DFT results

Crystal, System, Theory, Remark, EB(Ta 4f7/2) − EB(substrate Ta 4f7/2) [eV]
"bare cubic TaN(100), distorted", "surface Ta atom (bonded to 5 N, and to As of the adsorbate; 0.6 Å below the adsorbate-free surface's top heavy atom) beside intact adsorbed AsH3, coverage 0.65 per nm²", RPBE ΔSCF on r2SCAN+rVV10 geometries, "its lab check passed, but had no case like this; the thin slab distorts; the surface is metastable, as it has a lower form; the slab is probably too thin, so it may be 0.4 eV off; at best metastable, as a reacted form is lower", -0.24